Calculated properties

Crystal  Space group  Theory  Result
C14H14ClN3O2  P2_1  r2SCAN+rVV10  ΔHf -0.12 eV atom⁻¹
TiNbAlN  P-6m2  r²SCAN  bulk modulus B 184 GPa
GdI4  C2/m  r2SCAN+rVV10  energy above the convex hull 71 meV/atom; crystal binding energy relative to isolated atoms 3.22 eV atom⁻¹; volumetric mass density 4.35 g/cm3; DFT+SOC formation energy -1.190 eV atom⁻¹
RuAgZn2  P4/mmm  r²SCAN  reflectance dip wavelength 450 nm; reflectance R(λ_dip) 43 %
Fe4Pt5Zn  P4/mmm  r²SCAN  plasma frequency ωp 6.47 eV; rms electron group velocity at EF 6.36 ×10⁵ m/s; ρ·λ 8.98 ×10⁻¹⁶ Ω m²; plasma frequency along the direction where it is lowest 6.05 eV; Drude plasma energy (maximum over directions) 6.67 eV; ρλ product along the best axis 7.86 ×10⁻¹⁶ Ω m²
barium cyanate (BaC2O2N2)  R-3c  r2SCAN with spin–orbit coupling  spin-splitting energy ΔE (VB) 0.00 meV; linear-in-k valence-band spin-splitting parameter 0.00 eV Å; CB spin splitting 0.00 meV; k-linear conduction-band spin-splitting coefficient 0.00 eV Å
PdCu2Zn3  P4/mmm  r²SCAN  real part of the dielectric function at 633 nm -17; ε″(633 nm) 5.6
zinc selenogallate (ZnGa2Se4)  P-42m  r²SCAN  density of states effective mass for electrons 0.17 m0; conduction band effective density of states Nc at room temperature 1.7e+18 per cm³; spacing of the two lowest CBs 0.65 eV; hole mass 0.72 m0; hole density-of-states effective mass 3.0 m0; valence band effective density of states Nv at room temperature 1.3e+20 per cm³
Y5Rh3  P-1  r²SCAN  plasma frequency ωp 1.89 eV; rms electron group velocity at EF 2.07 ×10⁵ m/s; ρ·λ 31.2 ×10⁻¹⁶ Ω m²; plasma frequency along the direction where it is lowest 1.75 eV; Drude plasma energy (maximum over directions) 1.99 eV; ρλ product along the best axis 28.6 ×10⁻¹⁶ Ω m²
MgHgSe2  I-42d  r2SCAN+rVV10  mean Bader atomic volume of magnesium 6.8 Å^3; mean Bader atomic volume of mercury 26.9 Å^3; mean Bader atomic volume of selenium 38.0 Å^3
NaTlF4  P3_121  r²SCAN  Tl 6s PDOS per atom integrated over occupied states 0.6; Tl 6s-band center vs. VBM (occupied states) -4.45 eV; Tl 6p PDOS per atom integrated over occupied states 0.5; Tl 6p-band center vs. VBM (occupied states) -2.42 eV; F 2p PDOS per atom integrated over occupied states 5.6; F 2p-band center vs. VBM (occupied states) -1.31 eV
UFeGeN  P4/nmm  r²SCAN  Vzz(N) 0.32 ×10²¹ V/m²; asymmetry parameter of the electric field gradient at N 0.00; unsigned quadrupole coupling constant (QCC) of N 0.157 MHz; max. NQR freq. (N) 0.118 MHz